RhRuMnSb (space group F-43m)
functional: DFT (r2SCAN)
mean net atomic charge of Mn from Bader analysis: 0.84 e
mean net atomic charge of Ru from Bader analysis: -0.58 e
mean net atomic charge of Rh from Bader analysis: -0.68 e
mean net atomic charge of Sb from Bader analysis: 0.42 e

PtFr2H6 (space group Fm-3m)
functional: DFT (r2SCAN)
electron DOS mass m_de: 2.6 m₀
effective density of states in the conduction band at room temperature: 1e+20 cm^-3
energy difference between the first and second conduction bands: 1.56 eV
hole effective mass: 2.4 m₀
effective hole mass for density of states calculations: 11 m₀
effective density of states for holes at room temperature: 8.9e+20 cm^-3

AgCoTi2 (space group P4/mmm)
functional: DFT (r2SCAN)
plasma frequency ω_p: 4.13 eV
r.m.s. Fermi speed: 3.53 ×10⁵ m/s
product of electrical resistivity ρ and carrier mean free path λ: 11.0 ×10⁻¹⁶ Ω m²
lowest Drude plasma frequency: 3.75 eV
highest plasma frequency ω_p in any direction: 4.31 eV
ρλ product along the best axis: 9.85 ×10⁻¹⁶ Ω m²

Sr2CdB2O6 (space group C2/m)
functional: DFT (r2SCAN)
principal component of the electric field gradient at the strontium site: 3.06 ×10²¹ V/m²
(V_xx − V_yy)/V_zz at the Sr site: 0.00
absolute value of the nuclear quadrupole coupling constant of strontium: 22.6 MHz
highest nuclear quadrupole resonance frequency of strontium: 3.77 MHz
principal component of the electric field gradient at the cadmium site: 8.42 ×10²¹ V/m²
(V_xx − V_yy)/V_zz at the Cd site: 0.96

ScHfFeCo (space group P4mm)
functional: DFT (r2SCAN)
real permittivity ε′ at 633 nm: 7.1
ε″(633 nm): 20

PuMnKS3 (space group Cmcm)
functional: r2SCAN+rVV10
enthalpy of formation: -1.65 eV per atom

NpSc2PbO8 (space group Cmmm)
functional: DFT (r2SCAN)
calculated lowest direct bandgap: 1.57 eV
calculated SOC-corrected band gap: 1.49 eV

YScCmSbO7 (space group Imma)
functional: DFT (r2SCAN)
Cm 5f PDOS per atom integrated over occupied states: 7.1
ε_5f − E_VBM (Cm, occupied states): -1.12 eV
antimony 5s occupation number per atom: 0.7
DOS-weighted average of E − E_VBM over occupied Sb 5s states: -8.77 eV
antimony 5p occupation number per atom: 1.1
DOS-weighted average of E − E_VBM over occupied Sb 5p states: -5.51 eV

Ti2EuNaO6 (space group Pmn21)
functional: DFT (r2SCAN)
fully spin-polarised energy range at the top of the valence band: 0.22 eV
CBM offset between the two spin channels: 2.11 eV

AgCuY2 (space group Fm-3m)
functional: DFT (r2SCAN)
real permittivity ε′ at 633 nm: -3.2
ε″(633 nm): 6.0

AuPd6Fe2 (space group C2/m)
functional: DFT (r2SCAN)
plasma frequency ω_p: 4.57 eV
r.m.s. Fermi speed: 4.31 ×10⁵ m/s
product of electrical resistivity ρ and carrier mean free path λ: 14.4 ×10⁻¹⁶ Ω m²
lowest Drude plasma frequency: 4.07 eV
highest plasma frequency ω_p in any direction: 5.13 eV
ρλ product along the best axis: 12.6 ×10⁻¹⁶ Ω m²

C12H14CuN4O4 (space group Fdd2)
functional: hybrid DFT (HSE06)
size of the largest magnetic moment inside any copper atomic sphere: 0.72 Bohr magnetons

Pt3Rh3V2 (space group Pmmm)
functional: DFT (r2SCAN)
volume per atom: 14.1 A^3/atom

Sr2TlKCl6 (space group R3)
functional: r2SCAN+rVV10
electron DOS mass m_de: 1.0 m₀
effective density of states in the conduction band at room temperature: 2.5e+19 cm^-3
energy difference between the first and second conduction bands: 1.00 eV
hole effective mass: 5.5 m₀
effective hole mass for density of states calculations: 5.0 m₀
effective density of states for holes at room temperature: 2.8e+20 cm^-3

BiSn4Sb2 (space group R-3m)
functional: r2SCAN+rVV10
nearest-neighbour Sn–Sb distance: 2.98 Å
nearest-neighbour Sn–Bi distance: 3.11 Å

CuRh2Zr3 (space group Cmmm)
functional: DFT (r2SCAN)
ε_2^inter(0.5 eV): 54
ε_2^inter(0.75 eV): 58
ε_2^inter(1 eV): 42
ε_2^inter(1.25 eV): 32
ε_2^inter(1.5 eV): 24
ε_2^inter(2 eV): 11

PdSc2Si (space group Amm2)
functional: DFT (r2SCAN)
ε_2^inter(3 eV): 11
ε_2^inter(5 eV): 9.0

InZnPt6 (space group P4/mmm)
functional: DFT (r2SCAN)
interband ε_2 averaged over 800–2500 nm: 29

LiGaH3 (space group P21/c)
functional: DFT (r2SCAN)
m*_h (9° off [101]): 0.62 m₀
m_h* along b: 1.1 m₀
m*_h (17° off [10−1]): 4.0 m₀

V2Ni8Pt (space group C2/m)
functional: DFT (r2SCAN)
principal component of the electric field gradient at the vanadium site: 0.55 ×10²¹ V/m²
(V_xx − V_yy)/V_zz at the V site: 0.67
absolute value of the nuclear quadrupole coupling constant of vanadium: 0.694 MHz
highest nuclear quadrupole resonance frequency of vanadium: 0.142 MHz

In2Ra3O6 (space group I4/mmm)
functional: DFT (r2SCAN)
m_h (∥ ab): 0.82 m₀

ZnPdHf2Ge2 (space group Pmc21)
functional: DFT (r2SCAN)
ρλ product along the least favorable axis: 22.7 ×10⁻¹⁶ Ω m²

ZnPt3Co2 (space group P4/mmm)
functional: hybrid DFT (HSE06)
calculated electronic band gap: 0.00 eV

GaNi2La2 (space group Cmmm)
functional: DFT (r2SCAN)
real permittivity ε′ at 633 nm: -3.0
ε″(633 nm): 22

Bi3Pd12Cr (space group P4/mmm)
functional: DFT (r2SCAN)
size of the spin moment per chromium atom with spin-orbit interaction included: 3.55 Bohr magnetons

NH4CaCl3 (space group Pmc21)
functional: r2SCAN + SOC
valence-band spin splitting: 5 meV
valence-band spin-splitting strength α_v: 0.07 eV Å
energy separation of the spin-split conduction bands: 0.00 meV

KZn(HSO4)(SO4)·2H2O (space group P1)
functional: r2SCAN shifted to the HSE06 gap
direct absorption edge (α = 1 μm⁻¹): 8.22 eV
calculated optical absorption onset relative to E_g: 1.24 eV
direct absorption edge (α = 10 μm⁻¹): 8.95 eV
optical absorption coefficient for vertical transitions at a wavelength of 589 nm: 0.00 per μm
η_max of an ideal 0.5 μm thick solar cell (direct transitions only): 0.0 %

PaMg2Tl3Te6 (space group C2/m)
functional: r2SCAN+rVV10
tellurium 5s occupation number per atom: 1.7
DOS-weighted average of E − E_VBM over occupied Te 5s states: -10.67 eV
tellurium 5p occupation number per atom: 4.6
DOS-weighted average of E − E_VBM over occupied Te 5p states: -2.15 eV

Ga2FeSe4 (space group I-4)
functional: DFT (r2SCAN)
DOS-weighted average of E − E_VBM over occupied Se 4p states: -3.16 eV

RuNiKCl6 (space group P312)
functional: hybrid DFT (HSE06)
size of the largest magnetic moment inside any nickel atomic sphere: 1.69 Bohr magnetons
size of the largest magnetic moment inside any ruthenium atomic sphere: 0.74 Bohr magnetons

InCdBiCl6 (space group P-31c)
functional: r2SCAN+rVV10
energy above the convex hull: 82 meV per atom
cohesion energy: 2.83 eV per atom
D_calc: 3.91 g/cm³
E_form (SOC): -1.175 eV per atom

PaPb2LiS5 (space group Cmc21)
functional: r2SCAN+rVV10
average QTAIM atomic volume of Li: 3.6 Å³
average QTAIM atomic volume of Pb: 25.0 Å³
average QTAIM atomic volume of Pa: 18.7 Å³
average QTAIM atomic volume of S: 29.3 Å³